Calculated properties

Ag2Cd3Sn (C2/m); DFT-r2SCAN; ⟨d$_{NN}$⟩ (Cd site, 12-fold coordination) 3.086 angstrom